DFT results

With r2SCAN, we obtain for Be on Ga's site next to S on O's site in beta-Ga2O3 [C2/m] (charge +3, on the O site with 4 Ga at 1.87 to 2.07 Å and the Ga site with 6 O at 1.94 to 2.07 Å) (remark: such values missed their lab check) an initial-state O 1s core-level binding energy shift relative to the pristine crystal for an atom 3.9 Å from the defect center of 0.97 eV.
Calculations on a free-standing 0.47 nm diameter [100] nanowire of Ru2Al3 [I4/mmm] (4 atoms per repeat, as Al2Ru2) with RPBE on rescaled r2SCAN geometries (remark: not checked against measurements) yield an energy ΔE above the bulk crystal at T = 0 K with Ru metal as the reservoir for atoms in excess of stoichiometry of 1.632 eV per atom and an E_excess/A_nominal at 0 K (surplus atoms vs. metallic Ru) of 2.23 J/m^2.
With B2GP-PLYP-D3(BJ)//ωB97X-D3(BJ), we obtain for the gas-phase dissociative electron attachment e⁻ + Nb(iPr)F4 → Nb(iPr)F3 + F⁻ (remark: not checked against measurements) a thermochemical reaction threshold ΔE(0 K) of 2.05 eV.
With RPBE//rev-vdW-DF2, we obtain for HCOOH* → HCOO* + H* on acac-precovered Ir(111) (1.9 acac/nm²) (1.61 nm² cell, acac: acetylacetonate) a barrier height from the adsorbed reactant to the transition state of 0.21 eV and a reverse activation barrier from the separately adsorbed products of 0.67 eV.
Calculations on Os on the Ti site in Ti5Si3 [P6_3/mcm] (energetically preferred site among the inequivalent ones) with r2SCAN yield an atomic magnetic moment of osmium of 0 μ_B, a defect relaxation volume of -5.7 Å³, a shortest Os-Ti interatomic distance of 2.55 angstrom and a shortest Os-Si interatomic distance of 2.57 angstrom.
Calculations on Mg on Si's site next to P on C's site in 4H-SiC [P63mc] (4H polytype, charge 0, Cs but nearly C3v symmetry, local vibrational mode: the highest of 4, mostly of atoms other than the defect's Mg) with RPBE at r2SCAN's lattice (remark: may lie within the host's longitudinal optical band) yield a vibrational frequency in the harmonic approximation of 950 cm⁻¹.
With rev-vdW-DF2, we obtain for the band of the bend of OH bonded to Si (mixed with the Si-O stretch of OH bonded to Si; motion of the slab's own bonds; one mode per cell) at the reacting site before the step B-O-H* + Hf(NMe2)4 → B-O-Hf(NMe2)3* + HNMe2 (earlier: BCl3 binds at O-H and loses Cl as HCl, then H2O replaces the grafted group's Cl with OH, releasing HCl (twice)) on OH-terminated α-cristobalite SiO2(101) with 4.9 single Si-OH groups per nm² (A_cell = 1.6 nm²) (remark: such values missed their lab check in r2SCAN+rVV10) a vibrational frequency in the harmonic approximation of 866 cm⁻¹.
With PW6B95-D3(BJ)//ωB97X-D3(BJ), we obtain for the gas-phase protolysis MoH2Cp2 + (CH3)2NNH2 → MoH(CH3N(CH3)NH)Cp2 + H2 (remark: the same calculation in ωB97M-V missed its lab check on activation energies) an enthalpy of activation at 298 K (singlet pathway, from separated reactants) of 254.8 kJ mol⁻¹.
With HSE06, we obtain for Na on Ge's site in GeSi3 [P-4m2] (an ordered alloy) (remark: this method missed its lab check on levels) a PL FWHM (300 K, electron capture, initial charge +1) of 0.23 eV.
Calculations on interstitial H in non-crystalline In-W oxide of metal ratio In:W = 14:1 (156-atom supercell, sample 4) with HSE06 (relaxed in HSE06) (remark: a learned potential made the glass; not checked against measurements; the RPA puts such levels lower in energy) yield a position of the (+1/-1) defect level below the bottom of the conduction band (energetically most favourable site for each charge, hydride centres only at -1) of -1.11 eV and a (+1/-1) charge transition level below the conduction band minimum, between the most stable site of each charge state of -0.64 eV.
With HSE06, we obtain for oxygen vacancy in amorphous indium–tungsten oxide (In:W atomic ratio 5:1) (averaged over 7 sites having 4 In about the O site, Fermi energy at the conduction band edge, with respect to ½O2) (remark: a learned potential made the glass; not checked against measurements; single trapped electrons weren't searched, and may be lower in hybrids; at some sites another trap is over 1 eV lower) a formation energy of the defect in the 0 charge state of 3.41 eV.
Calculations on an O atom (bonded to 4 In at 2.08 to 2.24 Å) in amorphous In-Ga oxide (In:Ga = 2:1) (defect-free, quenched sample 5) with r2SCAN (remark: such values missed their lab check; a learned potential made the glass) yield a ¹⁷O quadrupole coupling constant (C_Q) of 2.33 MHz and an asymmetry parameter of the nuclear quadrupole interaction of 0.37.